Computed values

| crystal | system | method | distance from the Be atom to its nearest neighbour, Se (charge 0) [Å] | displacement of the Be atom from the lattice site (charge 0) [Å] | distance from the Be atom to its nearest neighbour, Se (charge -1) [Å] | displacement of the Be atom from the lattice site (charge -1) [Å] | distance from the Be atom to its nearest neighbour, Se (charge -2) [Å] | displacement of the Be atom from the lattice site (charge -2) [Å] |
|---|---|---|---|---|---|---|---|---|
| 2H-molybdenum(IV) selenide | Be-for-Mo substitution | HSE06 | 2.15 | 0.83 | 2.15 | 0.78 | 2.16 | 0.74 |